tetragonal Ni₅Cu₄ in I4/mmm was studied in BEEF-vdW, where its mean density of states in a window of roughly ±0.4 eV centred on E_F equals 1.418 states/eV per atom.

monoclinic TiVPd₄ in C2/m was studied in AM05 (remark: doubtful: it includes the strain energy of another functional's geometry), where its energy relative to the composition-weighted average of VPd₂ and TiPd₂ in their Immm forms equals 7.898 meV/atom.

Within DFT-PBEsol, monoclinic RbCl₂F in Cm is found to have an average volume per atom of 31.2 Å3/atom.

Within DFT-PBEsol, rhombohedral YGaO₃ in R3̄c is found to have a directional harmonic mean hole mass ⟨1/m_h*⟩⁻¹ of 1.272 m_0 and a maximum zone-centre phonon frequency ω_max of the modelled cell of 705.3 1/cm.

Within hybrid DFT (HSE06), a neutral Cu interstitial in CuZnP2O7 in C2 (33-atom cell) is found to have a calculated largest energy gap near the Fermi level of 1.941 eV, a calculated occupied-unoccupied gap of 0.063 eV, a total magnetization of the cell of 2 μ_B and a largest on-site spin moment of 0.701 μ_B.

monoclinic Y₆AsSb₅ in C2/m was studied in DFT-PBEsol, where its lowest q = 0 optical phonon frequency ν_opt (minus sign if imaginary) equals 69.08 1/cm.

A neutral S vacancy (next to 2 Ti and 1 Zr) in a sheet of Zr2TiS6 (27-atom cell) was studied in DFT (r2SCAN), where its vertical distance between the top and bottom atoms equals 3.079 Å, its average outward relaxation of the first-neighbor shell around the defect equals 0.380 Å and its maximum host-atom displacement Δr_max equals 0.399 Å.

Within DFT-PBEsol, monoclinic YScTa₂Ir₄Sb₃P in Pm is found to have a directional harmonic mean hole mass ⟨1/m_h*⟩⁻¹ of 0.874 m_0 and an energy relative to the composition-weighted average of YScTa₂Ir₄Sb₄ and YScTa₂Ir₄P₄ in their Pm forms of 31.65 meV/atom.

Within DFT-PBEsol, Sr2CaZn9 in C2/m (remark: doubtful: it relaxed to a cell whose proportions differ from the given one's by over 8%; without LO-TO splitting) is found to have a highest-frequency Γ mode without LO–TO splitting of 205 1/cm.

Within r2SCAN+D3(BJ), a Br-for-Te substitution (Br_Te) (next to 3 Ta) in trigonal HfTaS₂Te₂ in P3m1 (Br doping level: 12.5%) is found to have a lattice parameter a of 3.658 Å, a unit cell dimension c of 12.80 Å, an average nearest-neighbor distance at the 3-coordinate dopant site of 2.859 Å and a relative change in volume per atom of 0.520 %.

A Sn-for-Al substitution (Sn_Al) in trigonal Ga₂AlSb₃ in P31m (site fraction 1/6) was studied in hybrid DFT (HSE06), where its calculated largest energy gap near the Fermi level equals 0.657 eV and its calculated occupied-unoccupied gap equals 0.000 eV.

Within hybrid DFT (HSE06), a neutral Au antisite on the Y site (Au_Y) in tetragonal Y₂PdAu₃Ga₄ in P4̄m2 (30-atom simulation cell) is found to have a mean density of states in a window of roughly ±0.4 eV centred on E_F of 0.345 states/eV per atom.